DD-r2SCANH with spin-orbit coupling gives K<sub>2</sub>PdBrF<sub>3</sub> (Amm2) a lowest direct band-to-band transition energy minus band gap in DD-r2SCANH of 0.02 eV.

DD-r2SCANH with spin-orbit coupling predicts that Ba<sub>4</sub>SbI<sub>5</sub> (Cmmm) has a lowest direct band-to-band transition energy minus band gap in DD-r2SCANH of 0.00 eV.

DD-r2SCANH with spin-orbit coupling predicts that BaMg(BO<sub>3</sub>)F (P-6c2) has a lowest direct band-to-band transition energy minus band gap in DD-r2SCANH of 0.15 eV.

DD-r2SCANH gives lithium silicofluoride (P2<sub>1</sub>2<sub>1</sub>2) a lowest direct band-to-band transition energy minus band gap in DD-r2SCANH of 0.00 eV.

DD-r2SCANH with spin-orbit coupling gives Cu4NbS4Cl (I-4) a lowest direct band-to-band transition energy minus band gap in DD-r2SCANH of 0.33 eV.

DD-r2SCANH with spin-orbit coupling gives barite (barium sulphate) a lowest direct band-to-band transition energy minus band gap in DD-r2SCANH of 0.07 eV.

DD-r2SCANH with spin-orbit coupling predicts that chalcopyrite lithium gallium ditelluride has a lowest direct band-to-band transition energy minus band gap in DD-r2SCANH of 0.25 eV.

DD-r2SCANH with spin-orbit coupling gives perovskite lanthanum lutetium oxide a lowest direct band-to-band transition energy minus band gap in DD-r2SCANH of 0.09 eV.

DD-r2SCANH with spin-orbit coupling predicts that RbTl<sub>3</sub>InF<sub>7</sub> (P1) has a lowest direct band-to-band transition energy minus band gap in DD-r2SCANH of 0.13 eV.

DD-r2SCANH with spin-orbit coupling gives BaPbHgF<sub>6</sub> (P-6) a lowest direct band-to-band transition energy minus band gap in DD-r2SCANH of 0.22 eV.

DD-r2SCANH with spin-orbit coupling predicts that LuMoO<sub>4</sub>(OH) (P2<sub>1</sub>/c) has a lowest direct band-to-band transition energy minus band gap in DD-r2SCANH of 0.06 eV.

DD-r2SCANH with spin-orbit coupling predicts that Li<sub>3</sub>AuS<sub>2</sub> (Ibam) has a lowest direct band-to-band transition energy minus band gap in DD-r2SCANH of 0.00 eV.

DD-r2SCANH with spin-orbit coupling gives Ca<sub>2</sub>BrCl<sub>3</sub> (Pn-3m) a lowest direct band-to-band transition energy minus band gap in DD-r2SCANH of 0.00 eV.

DD-r2SCANH gives potassium fluoride (Pm-3m) a lowest direct band-to-band transition energy minus band gap in DD-r2SCANH of 0.02 eV.

DD-r2SCANH with spin-orbit coupling gives TiGe<sub>2</sub>O<sub>6</sub> (Pbcn) a lowest direct band-to-band transition energy minus band gap in DD-r2SCANH of 0.23 eV.

DD-r2SCANH with spin-orbit coupling predicts that YHSe (P-6m2) has a lowest direct band-to-band transition energy minus band gap in DD-r2SCANH of 0.31 eV.